Simulation summary

formula	space group	method	theoretical band gap [eV]
RbTa2N3	P-3m1	hybrid DFT (HSE06)	0.00
Zn4Ti3Ge3O16	R32	hybrid DFT (HSE06)	4.75
AgTiV₅W₃	P4/nmm, No. 129	DFT (PBEsol)	0.00
LiZr3Pd2N	Fd-3m	DFT (PBEsol)	0.00